Calculated properties

Q: What does hybrid DFT (HSE06) give for Rb2BaCd2Se4 (space group C2/m)?
A: The mean distance from Se to its nearest neighbour is 2.669 Å.